First-principles data

According to PBEsol, P substituting for N (site 2 of 6) in GaAlN2 (space group Cm) (1 in 12) has a substitution energy E_sub of 3.1 eV.
According to AM05, the P_Sn defect (site 2 of 2) in Ge2Sn (space group P3m1) (substituted fraction x = 1/8) (remark: doubtful: it includes the strain energy of another functional's geometry) has a substitution energy E_sub of 0.5 eV.
At the PET-MAD-S 1.6 (machine-learned potential) level, the Al_Sn defect in Au2ZnSnTe4 (space group I-42m) (substituted fraction x = 1/4) shows a substitution energy E_sub of -0.9 eV.
According to r2SCAN, the Bi_Se defect in 2H-WSe2 (substituted fraction x = 1/16) (remark: doubtful: it includes the strain energy of another functional's geometry) has a substitution energy E_sub of 2.6 eV.
According to r2SCAN+rVV10, the La_Sr defect in tetragonal SrC2 (space group I4/mmm) (substituted fraction x = 1/8) has a substitution energy E_sub of -0.3 eV.
At the PBE level, the Ga_Al defect (site 2 of 2) in NbNiAl2 (space group I-4m2) (substituted fraction x = 1/18) (remark: doubtful: it includes the strain energy of another functional's geometry) shows a substitution energy E_sub of 0.1 eV.
At the PBEsol level, the Sr_Ca defect in CaMgC2N4 (space group C2/m) (substituted fraction x = 1/4) shows a substitution energy E_sub of 0.5 eV.
At the vdW-DF-C09 level, the Ag_Cu defect (5-fold site) in SrCu2Sb2 (space group Cmme) (substituted fraction x = 1/12) (remark: doubtful: it includes the strain energy of another functional's geometry) shows a substitution energy E_sub of 0.1 eV.